{"compound": "Si-O bond cleavage in SiF3-OH by H3PO4 in aqueous solution", "system": "1 M etchant, 3 more waters treated explicitly, associative channel", "method": "ωB97M-V/SMD//B3LYP-D4", "remark": "this method missed its lab check; no saddle was found, so a constrained structure stands in for it", "ΔE(TS3, Si–O cleavage) relative to isolated reactants [kJ/mol]": -20.9}